First-principles data

With rigid-ion Morse (force field), we obtain for rock-salt zinc(II) oxide (relaxed from the rocksalt structure) an E − E(P42/mmc) of -397.0 meV atom⁻¹.